Simulation summary

At the RPBE//r2SCAN+rVV10 level, aniline adsorbed on F/TiN(111) (1 ML, adsorbed at the next-layer N sites) (in-plane cell area 0.93 nm²) (remark: not checked against measurements) shows a molecular adsorption energy (negative if bound) of 0.34 eV.
According to r2SCAN+rVV10, H2 adsorbed on amorphous Si3N4 with 4.3 NH2 and 4.3 NH per nm², carrying the product of Mo(CO)6 → Mo(CO)5* + CO (in-plane cell area 1.16 nm²) (remark: not checked against measurements; one patch of a glass that a learned potential made; the slab has a lower form) has a molecular adsorption energy (negative if bound) of -0.10 eV.
At the rev-vdW-DF2//r2SCAN+rVV10 level, bis(diethylamino)silane adsorbed on a full inhibitor layer of (dimethylamino)trimethylsilane (bound by SiMe3(NMe2) → SiC5H14N* + ½ H2; 2.0 per nm²), less one molecule per cell, on bare Mo(110) slab (in-plane cell area 1.54 nm²) (remark: not checked against measurements) shows a molecular adsorption energy (negative if bound) of -3.04 eV.
According to r2SCAN+rVV10, tricarbonyl(cycloheptatriene)molybdenum adsorbed on bare W(110) slab (in-plane cell area 1.13 nm²) (remark: the adsorbed molecule has a nearly broken bond) has a molecular adsorption energy (negative if bound) of -6.57 eV.
According to rev-vdW-DF2//r2SCAN+rVV10, tricarbonyl(trimethylenemethane)ruthenium adsorbed on a full inhibitor layer of bis(dimethylamino)dimethylsilane (bound by SiMe2(NMe2)2 → SiC4H12N* + C2H6N*; 1.3 per nm²), less one molecule per cell, on bare C54 TiSi2(001) surface (in-plane cell area 1.57 nm²) (remark: not checked against measurements; the slab has a lower form) has a molecular adsorption energy (negative if bound) of -1.88 eV.
At the optB88-vdW//r2SCAN+rVV10 level, RuO4 adsorbed on a full inhibitor layer of octylphosphonic acid (bound by OctPO3H2 + OH* → PC8H18O3* + H2O; 4.1 per nm²), less one molecule per cell, on a-SiO2 with an OH site density of 4.1 sites/nm² (in-plane cell area 1.45 nm²) (remark: not checked against measurements; one patch of a glass that a learned potential made; the reference layer relaxed to a lower form; the slab has a lower form) shows a molecular adsorption energy (negative if bound) of -0.59 eV.
According to r2SCAN+rVV10, MoCl5 adsorbed on a full inhibitor layer of bis(dimethylamino)dimethylsilane (bound by SiMe2(NMe2)2 + H* → SiC4H12N* + C2H7N; 1.9 per nm²), less one molecule per cell, on model ruthenium native oxide, disordered RuO2 on Ru(0001), OH density 3.8 per nm² (in-plane cell area 1.57 nm²) (remark: not checked against measurements; includes a rearrangement of the surface; its electronic state is in doubt; one patch of a glass that a learned potential made) has a molecular adsorption energy (negative if bound) of -3.27 eV.
At the r2SCAN+rVV10 level, H2O adsorbed on a full inhibitor layer of butanethiol (bound by BuSH + OH* → C4H9S* + H2O; 4.1 per nm²) on amorphous WO3 with an OH density of 4.1 nm⁻², as a model of native W oxide (in-plane cell area 1.46 nm²) (remark: this method missed its lab check on layers' densities and losses; one patch of a glass that a learned potential made) shows a molecular adsorption energy (negative if bound) of -0.53 eV.
According to r2SCAN+rVV10, tricarbonyl(trimethylenemethane)ruthenium adsorbed on a full inhibitor layer of 3-hexyne (bound by hexyne → C6H9* + ½ H2; 3.2 per nm²) on bare Ru(0001) slab (in-plane cell area 1.57 nm²) (remark: not checked against measurements) has a molecular adsorption energy (negative if bound) of -0.45 eV.
According to rev-vdW-DF2//r2SCAN+rVV10, MoCl5 adsorbed on a full inhibitor layer of bis(dimethylamino)dimethylsilane (bound by SiMe2(NMe2)2 + H* → SiC4H12N* + C2H7N; 1.8 per nm²), less one molecule per cell, on a-Al2O3 with an OH site density of 7.2 sites/nm² (in-plane cell area 1.11 nm²) (remark: not checked against measurements; one patch of a glass that a learned potential made; the slab has a lower form) has a molecular adsorption energy (negative if bound) of -1.49 eV.
According to rev-vdW-DF2//r2SCAN+rVV10, (dimethylamino)trimethylsilane adsorbed on a-HfO2 with an OH site density of 6.7 sites/nm² (in-plane cell area 1.19 nm²) (remark: not checked against measurements; one patch of a glass that a learned potential made) has a molecular adsorption energy (negative if bound) of -0.89 eV.
At the r2SCAN+rVV10 level, H2 adsorbed on amorphous Ta2O5 with 4.7 OH per nm², carrying the product of O-H* + Ru(EtCp)2 → O-Ru(EtCp)* + EtCpH (1.27 nm² cell) (remark: not checked against measurements; one patch of a glass that a learned potential made; the adsorbed molecule has a nearly broken bond; the slab has a lower form) shows a molecular adsorption energy (negative if bound) of -0.51 eV.
According to optB88-vdW//r2SCAN+rVV10, MoCl5 adsorbed on a full inhibitor layer of aniline (bound by aniline + OH* → C6H6N* + H2O; 4.2 per nm²) on Cu2O(100) with a bridging OH density of 5.6 nm⁻², as a model of the native oxide on Cu (in-plane cell area 1.43 nm²) (remark: not checked against measurements; the adsorbed precursor is ionized, so this holds only at about one per cell) has a molecular adsorption energy (negative if bound) of -0.99 eV.
According to r2SCAN+rVV10, butylsilane adsorbed on bare Cu(111) slab (in-plane cell area 0.88 nm²) has a molecular adsorption energy (negative if bound) of -0.98 eV.
According to HSE06-D3(BJ)//r2SCAN+rVV10, tetrakis(dimethylamido)titanium adsorbed on a full inhibitor layer of bis(dimethylamino)dimethylsilane (bound by SiMe2(NMe2)2 + H* → SiC4H12N* + C2H7N; 2.0 per nm²), less one molecule per cell, on a-TiO2 with an OH site density of 4.1 sites/nm² (in-plane cell area 1.46 nm²) (remark: not checked against measurements; one patch of a glass that a learned potential made) has a molecular adsorption energy (negative if bound) of -1.63 eV.